{"compound": "Fe2SrP4O14", "space_group": "P-1", "system": "magnetic ordering: ferromagnetic", "method": "PBEsol", "E_f [eV per atom]": -2.20}
{"compound": "PbAg2GeO4", "space_group": "Ama2", "method": "optB88-vdW", "remark": "doubtful: it includes the strain energy of another functional's geometry", "E_f [eV per atom]": -1.07}
{"compound": "AgNb", "space_group": "R-3m", "method": "PBE", "E_f [eV per atom]": 0.29}
{"compound": "ordered Cd0.5Zn0.5Te", "space_group": "P3m1", "method": "PET-OMAD-S (machine-learned potential)", "E_f [eV per atom]": -0.37}
{"compound": "ordered Zr0.8Hf0.2S2", "space_group": "Immm", "method": "LDA", "remark": "doubtful: it includes the strain energy of another functional's geometry", "E_f [eV per atom]": -1.55}
{"compound": "Sn2SrPbO6", "space_group": "Fm-3m", "method": "PBE", "E_f [eV per atom]": -1.74}
{"compound": "SnCdPb4Te6", "space_group": "P-3m1", "method": "r²SCAN+SOC", "remark": "doubtful: it includes the strain energy of another functional's geometry", "E_f [eV per atom]": -0.38}
{"compound": "Hf3ZrS8", "space_group": "Immm", "method": "MACE-MPA-0 (machine-learned potential)", "E_f [eV per atom]": -1.43}
{"compound": "Ir3CoZr4Sb4", "space_group": "P-43m", "method": "MACE-MPA-0 (machine-learned potential)", "E_f [eV per atom]": -0.86}
{"compound": "Sb3Al3PAs5", "space_group": "P3m1", "method": "PET-OMat-S (machine-learned potential)", "E_f [eV per atom]": -0.05}
{"compound": "BC2N", "space_group": "Pmm2", "method": "SCAN", "remark": "doubtful: it includes the strain energy of another functional's geometry", "E_f [eV per atom]": -0.23}
{"compound": "CaF2-type In2Au", "method": "PBE", "E_f [eV per atom]": -0.24, "expt.": "formation enthalpy = -18 kcal/mol (298.15 K)"}
{"compound": "ZrSi2C3", "space_group": "P3m1", "method": "r²SCAN+rVV10", "E_f [eV per atom]": 0.41}
{"compound": "ordered Nb0.5Ta0.5MoSi2", "space_group": "Pmmm", "method": "PBEsol", "E_f [eV per atom]": -0.22}
{"compound": "SnSr3I8", "space_group": "P3m1", "method": "LDA", "remark": "doubtful: it includes the strain energy of another functional's geometry", "E_f [eV per atom]": -1.74}
{"compound": "ordered PtCoSi0.5Ge1.5", "space_group": "Pm", "method": "r2SCAN", "E_f [eV per atom]": -0.40}